Calculated properties

Pt at the [-111] Σ13 (431) symmetric tilt grain boundary in bcc Mo, area per solute atom of 1.01 nm² / r2SCAN meta-GGA (remark: not checked against measurements) / energy change on moving the solute from a substitutional site in bulk Mo to its most stable site on either fracture surface -1.60 eV